Calculated properties

GGA-PBEsol run on Hf2PtGa in Pmmm, No. 47 finished: formation energy from the elements = -0.70 eV atom⁻¹
GGA-PBEsol run on Cu2ScGaO4 in P-3m1, No. 164, 1 + 1 superlattice (remark: doubtful) finished: hole effective mass (harmonic mean over directions) = 1.221 mₑ